{"formula": "Sc2PdAuAg2", "sg": "Amm2", "xc": "GGA-PBEsol", "N(E) within ~0.4 eV of EF [states/eV per atom]": 0.464, "frequency of the highest optical mode at Γ in the computed cell [cm^-1]": 246.5, "enthalpy of mixing ΔH_mix from the I4mm end members ScAuAg and ScPdAg [meV atom⁻¹]": -2.406}
{"formula": "BaSrZnO2Br2", "sg": "Cm", "xc": "r2SCAN+D4", "average electronic part of the relative permittivity": 3.508, "orientationally averaged refractive index in the long-wavelength limit": 1.873}
{"formula": "Hf2NiAl", "sg": "Pmm2", "xc": "GGA-PBEsol", "bulk modulus B [GPa]": 122}
{"formula": "CdGeN2", "sg": "I-42d", "xc": "vdW-DF3-opt1", "cell volume per atom [Å3/atom]": 13.1}